Calculated properties

Calculations on a CaMnF6(010) slab (space group C2/m) (11.4 Å thick film) with PBEsol yield a surface formation energy of 0.53 J m⁻².
With r2SCAN, we obtain for a SrV3O8(110) slab (space group C2/m) (14.0 Å thick film) an electron affinity (EA) of 4.69 eV.
With r²SCAN+SOC, we obtain for Mg substituting for Au in B11 TiAu (space group P4/nmm) (1 in 16) a D(E) averaged from about 0.4 eV below to about 0.4 eV above EF of 0.531 states/eV per atom.
Calculations on the point defect S(P) in In3NP2 (space group Imm2) (site fraction 1/10) with r2SCAN yield an a of 3.966 Å, a b of 11.94 Å, a lattice constant c of 5.581 Å, an average bond length at the dopant site (4 nearest neighbors) of 2.625 Å and a volume change per atom of 0.615 %.
With MS2, we obtain for a NaCl-type strontium sulfide(110) slab (6.3 Å thick film) a calculated Eg (direct) of 1.752 eV. Experimentally, bulk SrS (NaCl structure, Fm-3m) has a smallest direct gap of 4.83 eV (2 K, at X).
With PBEsol, we obtain for a neutral In vacancy (site 2 of 2) in Ag15In4Bi (space group P4/mmm) (40-atom cell, from the pure elements) an energy of formation of 1.09 eV.
With rMS-RPBEl, we obtain for the (111) surface of Ti3Sb (space group Pm-3m) (7.1 Å film) (remark: doubtful: it includes the strain energy of another functional's geometry) a surface formation energy of 1.43 J m⁻².
With LDA, we obtain for Cu substituting for Ni in ilmenite NiTiO3 (space group R-3) (12.5% Cu) (remark: not the ground state; doubtful: the moment doesn't fit the electron count, so bands are partly filled on this k-mesh) a total spin moment per cell of 14.1 μ_B and a maximum local spin moment of 1.493 μ_B.
With LDA, we obtain for Ba2C2Cl (space group C2/c) a calculated VBM–CBM gap of 0.00 eV.
Calculations on Lu substituting for Y (next to 3 S and 3 Se) in Y8CSe3S4 (space group R-3m) (1 in 16) with HSE06 yield a substitution energy of 0.39 eV.
With r²SCAN+D3(BJ), we obtain for Ba2AgB2S6 (space group C2/m) a D(E) averaged from about 0.4 eV below to about 0.4 eV above EF of 0.131 states/eV per atom.
Calculations on the (001) surface of Ni2AlP (space group P21/c) (7.8 Å film) with vdW-DF3-opt1 (remark: doubtful: it includes the strain energy of another functional's geometry) yield a surface formation energy of 2.15 J m⁻².
Calculations on the point defect N(O) (site 2 of 5) in Y2VO5 (space group C2/c) (site fraction 1/20) with r²SCAN+D3(BJ) yield a total spin moment per cell of 3 μ_B and a maximum local spin moment of 0.752 μ_B.
With HSE06, we obtain for a Ni3Sn-type La3Al(0001) slab (10.7 Å thick film) a calculated VBM–CBM gap of 0.00 eV. Experiment gives bulk La3Al (P63/mmc) a band gap of 0 eV (a metal, no gap).
With PET-OMat-S (machine-learned potential), we obtain for FeCo5Zn2 (space group I4/mmm) an E_f of -0.01 eV per atom.
Calculations on Zr3AlC2 MAX phase (space group P63/mmc) with r²SCAN-L yield a D(E) averaged from about 0.4 eV below to about 0.4 eV above EF of 0.297 states/eV per atom.
With r2SCAN, we obtain for the neutral point defect V(Hf) in Hf2Fe3Sn (space group P6_3/mmc) (36-atom simulation cell) a D(E) averaged from about 0.4 eV below to about 0.4 eV above EF of 0.609 states/eV per atom, a spin polarization P close to the Fermi level of -17.75 % and a maximum local spin moment of 2.417 μ_B.
Calculations on HfZrRuRh (space group F-43m) with PBEsol yield a cell volume per atom of 16.9 A^3/atom.
Calculations on the point defect Nb(In) in CsCl-type PdIn (site fraction 1/16) with HSE06 yield a substitution energy of 1.67 eV.
With r2SCAN, we obtain for Sc4Co3Ge (space group P4/mmm) a magnetization M of 0.18 Bohr magnetons per atom.
With HISS, we obtain for a La2PdAl6(10-10) slab (space group P-3m1) (15.7 Å thick film) a calculated VBM–CBM gap of 0.00 eV.
Calculations on the neutral point defect As(i) in ordered Ga0.25Al0.75As (space group Cm) (relative to the pure elements, supercell of 32 atoms) with r²SCAN+D4 yield an energy of formation of 3.70 eV.
Calculations on SrZn2 (space group P6_3/mmc) with PBEsol yield a calculated VBM–CBM gap of 0.00 eV.
Calculations on Zn4Si3GeO12 (space group P-1) with evGW@r²SCAN yield a calculated VBM–CBM gap of 6.46 eV.
Calculations on PtSbTe (space group P2_13) with r²SCAN+SOC (remark: doubtful: it includes the strain energy of another functional's geometry) yield an E_f of -0.40 eV per atom.
With PBEsol, we obtain for the neutral point defect v(V) in Nb2VMo (space group F-43m) (32-atom simulation cell) a D(E) averaged from about 0.4 eV below to about 0.4 eV above EF of 1.101 states/eV per atom.
Calculations on YLuCl3F3 (space group Fmm2) with PBEsol (remark: doubtful) yield a hole conductivity effective mass (directional harmonic mean) of 1.379 m₀.
Calculations on Ba2AlTe4 (space group P2_1/m) with HSE06 (remark: doubtful) yield a D(E) averaged from about 0.4 eV below to about 0.4 eV above EF of 0.011 states/eV per atom.
With r2SCAN, we obtain for the point defect Cd(Ca) in CaHfNi2 (space group P4/mmm) (x_Cd = 12.5%) a D(E) averaged from about 0.4 eV below to about 0.4 eV above EF of 0.599 states/eV per atom.
With PBEsol, we obtain for a Mg5La2Y(110) slab (space group I4/mmm) (12.9 Å thick film) a surface formation energy of 0.91 J m⁻².
With HISS, we obtain for a Ba4PdAu(001) slab (space group C2/c) (9.5 Å thick film) a calculated VBM–CBM gap of 0.00 eV.
With HSE06, we obtain for an Ir2In3(0001) slab (space group P-3m1) (22.0 Å thick film) a D(E) averaged from about 0.2 eV below to about 0.2 eV above EF of 0.445 states/eV per atom.